DFT results

Calculations on Sn on Te's site in TeSeO4 (Cc) (in the growth that favours it most) with r2SCAN with HSE06 band edges (remark: further charges may be stable) yield an E_f(q = 0, EF = E_VBM) of 1.15 eV.

With r2SCAN with spin–orbit coupling, we obtain for monoclinic Sr3P14 (No. 14) a Seebeck coefficient S of the undoped material in its most conductive direction at 900 K of -864 μV/K and a Seebeck coefficient S of the undoped material at 900 K along the axis of second-highest conductivity of -348 μV/K.

With r2SCAN, we obtain for tetragonal Zr3Mn2Al (No. 123) a Neel temperature of 778 K, a mean-field estimate of the ordering temperature of 962 K, an asymptotic Curie temperature of 621 K, a total magnon bandwidth W_mag of 221 meV, a maximum magnon velocity of 33 km/s and a lowest spin-wave speed c_min of 25 km/s.

With r2SCAN with spin–orbit coupling, we obtain for Ta4Mo3Fe (Pmmm) a MAE per unit volume of 0.32 MJ/m³ and a magneto-crystalline anisotropy energy E_MCA of 0.26 meV per magnetic atom.

With r2SCAN+rVV10, we obtain for orthorhombic Cs2RbPdO2 (No. 58) an average partial charge on cesium by Bader partitioning of 0.75 e, an average partial charge on rubidium by Bader partitioning of 0.81 e, an average partial charge on palladium by Bader partitioning of 0.08 e and an average partial charge on oxygen by Bader partitioning of -1.19 e.

Calculations on rhombohedral LaCo2Zn (No. 160) with r2SCAN with spin–orbit coupling yield a MAE per unit volume of -0.37 MJ/m³ and a magneto-crystalline anisotropy energy E_MCA of -0.087 meV per magnetic atom.

With HSE06 with spin–orbit coupling, we obtain for holes in Ba3Ga4O9 (P-1) (remark: The holes are so heavy that they may hop rather than move in bands, which the calculation assumes) a maximum PF/τ at 300 K of 4.6 ×10¹⁰ W/(m K² s), a maximum PF/τ at 600 K of 5.8 ×10¹⁰ W/(m K² s) and a maximum PF/τ at 900 K of 6.2 ×10¹⁰ W/(m K² s).

With r2SCAN with spin–orbit coupling, we obtain for PbTe2 (Pa-3) (remark: The undoped crystal's own electrons and holes change the coefficient by 10 μV/K or more up to 10¹⁹ per cm³ at 300 K, up to 10²⁰ at 600 K and up to 10²¹ at 900 K, and the second set's often at heavier doping and lower temperature too. Those values, of which some even have their sign reversed, hang on the gap, and on giving electrons and holes the same relaxation time. r2SCAN can close a real gap. HSE06 gives these bands no gap) an intrinsic charge-carrier density (ni, 300 K) of 3.7e+18 cm^-3.

As measured, ZnSb (Pbca) has a formation enthalpy of -19 kJ/mol (rhombic, 298 K). Calculations on orthorhombic ZnSb (No. 61) with PBEsol yield a formation energy per atom of 0.0 eV atom⁻¹.

With r2SCAN with spin–orbit coupling, we obtain for monoclinic RaMn(PO4)2 (No. 12) a μ_orb of Mn (spins ∥ [−0.63 0.10 1]) of -0.017 Bohr magnetons and a μ_orb of Mn (spins ∥ [1 −0.43 0.72]) of -0.018 Bohr magnetons.

Calculations on trigonal Ba2IrSi (No. 164) with r2SCAN yield an Ir quadrupolar coupling magnitude of 552 MHz and a highest Ir NQR frequency of 276 MHz.

With r2SCAN with spin–orbit coupling, we obtain for YMn2AsN (Cmcm) an orbital magnetic moment of manganese with spins along the a axis of 0.011 Bohr magnetons and a Mn orbital magnetic moment (spin quantization axis along b) of 0.020 Bohr magnetons.

Calculations on tetragonal URuSb2 (No. 129) with r2SCAN yield an energy of the lowest-lying plasmon of 15.72 eV.

Calculations on 197Au Mössbauer spectroscopy of tetragonal Ta5W4Au (No. 123) with r2SCAN yield a ΔEQ(Au) of -1.11 mm/s, a principal EFG component Vzz at the Au site of -10.4 ×10²¹ V/m² and an Au quadrupolar asymmetry parameter ηQ of 0.00.

With r2SCAN, we obtain for rhombohedral Sc4AgAuGa2 (No. 166) a principal EFG component Vzz at the Au site of 2.59 ×10²¹ V/m², an Au quadrupolar asymmetry parameter ηQ of 0.00, an Au quadrupolar coupling magnitude of 34.2 MHz and a highest Au NQR frequency of 17.1 MHz.

With r2SCAN with HSE06 band edges, we obtain for a tellurium self-interstitial in tetragonal Be5Te3Se2 (No. 119) (at the chemical potential limit most favorable to the defect) an E_f(q = 0, EF = E_VBM) of 3.47 eV and an E_f(q = -2, EF = E_VBM) of 8.11 eV.